Calculated properties

crystal & space group & method & result \\
\hline
Ir$_2$Mg$_2$Ge$_3$ & C2/m & DFT-r2SCAN & shortest Ir–Ge bond length 2.48 Å; shortest Mg–Ir bond length 2.72 Å \\
VSe$_4$Br & C2/c & r2SCAN+SOC & valence-band spin splitting 0.00 meV; valence-band spin-splitting strength α$_v$ 0.00 eV Å; spin-orbit-induced spin splitting in the conduction band 0.00 meV; spin-splitting strength α in the conduction band 0.00 eV Å \\
TiTeSe & C2/m & r2SCAN+rVV10 & DOS at the Fermi level 0.26 per eV per atom \\
Pb$_2$PdEu & Cmcm & DFT-r2SCAN & Eu-5d N(E$_F$) per eV per Eu atom 0.38; Eu-4f N(E$_F$) per eV per Eu atom 0.43; Pd-4d N(E$_F$) per eV per Pd atom 0.17; Pb-6s N(E$_F$) per eV per Pb atom 0.050; Pb-6p N(E$_F$) per eV per Pb atom 0.32 \\
NbAlBa$_2$S$_6$ & R$\bar{3}$m & DFT-r2SCAN & hole eff. mass (ab plane) 0.56 m0; hole eff. mass (c direction) 1.2 m0 \\
Zn$_3$CuMg$_2$ & R$\bar{3}$m & DFT-r2SCAN & Cu-3d N(E$_F$) per eV per Cu atom 0.053; Zn-3d N(E$_F$) per eV per Zn atom 0.006 \\
GaLa$_2$Ge$_3$ & Fmmm & DFT-r2SCAN & real relative permittivity (n² − k²) at 633 nm -6.5; imaginary dielectric function ε$_2$(633 nm) 16 \\
K2Li4UO6 & P-3m1 & DFT-r2SCAN & average Bader charge of K 0.83 e; average Bader charge of Li 0.90 e; average Bader charge of U 2.84 e; average Bader charge of O -1.35 e \\
Sc$_2$Se & P6$_3$/mmc & DFT-HSE06 & calculated VBM–CBM gap 0.00 eV \\
IrNiO$_4$ & I4$_1$md & r2SCAN+U & shortest Ni–O bond length 1.90 Å; shortest Ir–O bond length 1.91 Å \\
AuGd & Cmcm & DFT-r2SCAN & imaginary part of the interband dielectric function at 3 eV 4.7; imaginary part of the interband dielectric function at 5 eV 6.9 \\
Sn$_6$As$_2$TeS$_3$ & C2/m & r2SCAN+rVV10 & unscreened plasma frequency 3.18 eV; RMS Fermi velocity 5.11 ×10⁵ m/s; ρλ 26.6 ×10⁻¹⁶ Ω m²; minimum plasma frequency 2.61 eV; maximum Drude plasma frequency 3.76 eV; ρλ product along the best axis 20.2 ×10⁻¹⁶ Ω m² \\
SnPd$_6$Li$_5$ & Cmmm & DFT-r2SCAN & heat of formation -0.50 eV per atom \\
Pd$_2$AgTe$_3$ & P$\bar{3}$m1 & DFT-r2SCAN & unscreened plasma energy of the conduction electrons 1.74 eV; smallest principal value of unscreened ħω_p 1.11 eV; lowest volume plasmon energy E$_p$ 15.59 eV; −ε$_1$/ε$_2$ at 633 nm 0.19; total solar absorptance of an opaque surface 41 %; daylight transmission at 10 nm thickness 20 % \\
C14H12ClN3OS & P-1 & r2SCAN+rVV10 & density of states effective mass for electrons 5.0 m0; effective conduction band density of states (300 K) 2.8e+20 cm^-3; energy separation to the next conduction band 0.03 eV; m$_h$* (DOS) 16 m0; effective valence band density of states (300 K) 1.5e+21 cm^-3; energy separation ΔE to the next valence band 0.19 eV \\
Al$_4$Ga$_3$AgSr$_2$ & P$\bar{4}$m2 & DFT-r2SCAN & V/N 21.2 Å³ per atom \\
PaCs$_2$I$_5$Cl & I4mm & r2SCAN+rVV10 & energy above the ground-state hull 10 meV atom⁻¹; cohesive energy of the solid 3.55 eV per atom; density ρ 4.82 g/cc; formation energy E$_f$ calculated with spin–orbit coupling (SOC) -1.646 eV per atom \\
C$_{20}$H$_{10}$La$_2$O$_{18}$ & P$\bar{1}$ & r2SCAN+rVV10 & C$_{45}$ -10.5 GPa; C$_{46}$ 19.4 GPa; C$_{56}$ -10.0 GPa \\
Mo$_3$W$_4$V$_4$ & C2/m & DFT-r2SCAN & modulus of elasticity in shear 99.4 GPa; elastic modulus (E) 265 GPa; Poisson coefficient 0.33; density ρ 12.5 g/cc; modulus of hydrostatic compression 263 GPa; elastic anisotropy index Aᵁ 0.35 \\
Np2Se5 & P42/nmc & DFT-r2SCAN & Np 6d orbital occupancy per atom 2.2; Np 5f orbital occupancy per atom 4.1; Np 5f-band center vs. E$_F$ (occupied states) -0.68 eV; Se 4p orbital occupancy per atom 4.3; Se 4p-band center vs. E$_F$ (occupied states) -2.75 eV \\
Au₂ZnSn & Pmmn & DFT-r2SCAN & Au-5d N(E$_F$) per eV per Au atom 0.084; Zn-3d N(E$_F$) per eV per Zn atom 0.006; Sn-5s N(E$_F$) per eV per Sn atom 0.074; Sn-5p N(E$_F$) per eV per Sn atom 0.53 \\
PmNaS$_2$ & R$\bar{3}$m & DFT-r2SCAN & heat of formation -2.10 eV per atom \\
Ga$_4$Pt$_4$Ba & P4$_2$/nmc & DFT-r2SCAN & Ba 5p orbital occupancy per atom 5.9; Ba 5p-band center vs. E$_F$ (occupied states) -13.44 eV; Pt 5d orbital occupancy per atom 9.1; Pt 5d-band center vs. E$_F$ (occupied states) -3.35 eV; Ga 4s orbital occupancy per atom 1.2; Ga 4s-band center vs. E$_F$ (occupied states) -6.74 eV \\
Ag$_2$Na$_3$RbAs$_2$ & Pm & DFT-HSE06 & calculated VBM–CBM gap 0.99 eV \\